Simulation summary

HSE06 gives a (001)-oriented Pt6Rh2Ru surface (C2/m, #12) (7.8 Å thick layer) a workfunction of 4.6 eV.
HSE06 predicts that a (100) thin film of IrRu3Hf4 (around 11 Å thick, {110} surface in the parent cubic setting) has a workfunction of 4.5 eV.
r2SCAN predicts that a (10-11) thin film of In4PdPt2 (slab thickness of about 7 Å, indexed in the ordered cell, In atoms nearest the surface replaced with Ga) has a workfunction of 4.5 eV.
HSE06 gives a (001)-oriented Ag2Ca4Sr surface (P21/m, #11) (8.2 Å thick layer) a workfunction of 2.6 eV.